Computed values

compound; space group; functional; remark; highest Γ-point phonon frequency [cm^-1]
rhombohedral RbYO₂; R3̄m, rhombohedral; PBEsol; without LO-TO splitting; 467
B2 CuZn; -; LDA; without LO-TO splitting; 234
Na3PTe4; Pmn21; PET-OMat-S (machine-learned potential); without LO-TO splitting; 329
rhombohedral LuYAsSb; R3m, rhombohedral; MACE-MPA-0 (machine-learned potential); without LO-TO splitting; 171
rhombohedral ordered CoGa₀.₇₅Al₀.₂₅; R3̄m, rhombohedral; PBEsol; without LO-TO splitting; 337
triclinic Fe₁₀MnCo; P1̄, triclinic; PET-OMat-S (machine-learned potential); without LO-TO splitting; 312
tetragonal Co₄ZnAl₃; P4/mmm, tetragonal; PET-OMat-S (machine-learned potential); without LO-TO splitting; 396
CsHgZnSe2; Cmme; MACE-MPA-0 (machine-learned potential); without LO-TO splitting; 190
Co2Pd2Mn; I4mm; PET-OMat-S (machine-learned potential); without LO-TO splitting; 253
hexagonal LaCu₃Al₂; P6/mmm, hexagonal; HSE12s; without LO-TO splitting; 304
hexagonal Ti₆Bi₂P; P6̄2m, hexagonal; MACE-MPA-0 (machine-learned potential); without LO-TO splitting; 426
Ta2Nb2Cr6CoNi; P2/m; MACE-MPA-0 (machine-learned potential); without LO-TO splitting; 258
monoclinic C₂H₅Cl; P2₁/c, monoclinic; HSE06+D3(BJ); without LO-TO splitting; 3186
tetragonal Ta₂Cu₃; I4/mmm, tetragonal; PET-OMat-S (machine-learned potential); without LO-TO splitting; 213
tetragonal Au₄Ni; I4/mmm, tetragonal; PET-OMat-S (machine-learned potential); without LO-TO splitting; 202
trigonal Hg₂MgSSe₂; P3̄m1, trigonal; r2SCAN; without LO-TO splitting; 241
rhombohedral Zr₇Ni₆; R3̄m, rhombohedral; EAM (force field); without LO-TO splitting; 289
tetragonal Mo₂Fe₃Al; P4/mmm, tetragonal; PET-OMat-S (machine-learned potential); without LO-TO splitting; 340
tetragonal Ir₅Pd; P4/mmm, tetragonal; PBEsol; without LO-TO splitting; 206
hexagonal CsRbNiC₂; P6̄m2, hexagonal; PBEsol; without LO-TO splitting; 1752
orthorhombic La₄PtO₈; Cmmm, orthorhombic; CHGNet 0.3.0+D3(BJ) (machine-learned potential); without LO-TO splitting; 645
tetragonal SmCuGe; P4/nmm, tetragonal; PET-OMat-S (machine-learned potential); "not the ground state; without LO-TO splitting"; 191
trigonal Cd₃Hg₂ZnSe₆; P3m1, trigonal; PBEsol; without LO-TO splitting; 217
trigonal NbNi₂Rh₃Al₂; P3m1, trigonal; PET-OMat-S (machine-learned potential); without LO-TO splitting; 354
orthorhombic TbPdC₂; Amm2, orthorhombic; SevenNet-0 (machine-learned potential); without LO-TO splitting; 1523
cubic CsGaCl₃; Pm3̄m, cubic; PBEsol; without LO-TO splitting; 179
trigonal WPtS₃Se; P3m1, trigonal; rVV10; without LO-TO splitting; 330
Y4TiP5; I4/m; PET-OMat-S (machine-learned potential); without LO-TO splitting; 317
tetragonal Pb₃SeTe₂; I4/mmm, tetragonal; r2SCAN; without LO-TO splitting; 110
monoclinic Cu₃Ag₆In₂; C2/m, monoclinic; PBEsol; without LO-TO splitting; 176
orthorhombic Ti₂Cu₃; Cmcm, orthorhombic; EAM (force field); "doubtful: it relaxed to a cell whose proportions differ from the given one's by over 8%; without LO-TO splitting"; 286
triclinic C₈H₆IN; P1̄, triclinic; rVV10; without LO-TO splitting; 3120